DFT results

I/W(110) with 7.1 I atoms nm⁻² adsorbed on the originally clean surface, removal of one surface atom as WI4(g), 0.85 nm² supercell / r2SCAN+rVV10 (remark: not checked against measurements; an upper bound) / ΔE_rem (minimum over sites found, any ligands supplied by the surface): 9.76 eV
bixbyite indium oxide, (Mg_In–V_In) defect complex, 6-fold O-coordinated In site (mean distance 2.18 Å) and 6-fold O-coordinated In site (mean distance 2.19 Å), total magnetic moment 2 μB for q = 0 and 1 μB for q = -1 / DD-r2SCAN (remark: from an extrapolated curve; such values missed their lab check) / relaxation energy in charge state -1, from the equilibrium geometry of charge state 0: 1.96 eV
Au grain-boundary diffusion in fcc Rh along the Σ5 (310)[001] symmetric tilt boundary / PBEsol (remark: the same calculation in r2SCAN missed its lab check) / segregation energy from the Rh lattice interior, most stable bulk site as reference (negative = stable segregation): -0.64 eV
amorphous SiO2 with 4.1 OH per nm², reaction O-H* + O-VOCl2* → (O)2VOCl* + HCl (later ligand exchange; following O-H* + VOCl3 → O-VOCl2* + HCl; the grafted V is bonded to one O of the surface), 1.45 nm² cell / r2SCAN+rVV10 (remark: one patch of a glass that a learned potential made) / Bader charge of the reacting V atom at the transition state: 2.20 e / Bader charge of the reacting Cl atom at the transition state: -0.55 e